| crystal | space group | functional | formation energy per atom [eV/atom] |
|---|---|---|---|
| tetradymite-type Sb2Te2Se | R-3m | vdW-DF3-opt2 | -0.2 |